DFT results

TiCo2Al2 (R3m) | r2SCAN | density of states within about 0.2 eV of the Fermi level: 0.870 states/eV per atom | spin polarisation near the Fermi level: -33.19 % | largest spin moment on one atom: 1.070 μB
C3GeSi (Imm2) | GFN1-xTB (tight binding) | density of states within about 0.2 eV of the Fermi level: 0.066 states/eV per atom